We ran HSE06 on Cs4PoS (#123) and found that its calculated E_g (direct) is 2.32 eV, its calculated SOC-corrected band gap is 1.83 eV and its calculated minimum direct band gap with spin-orbit coupling is 1.83 eV.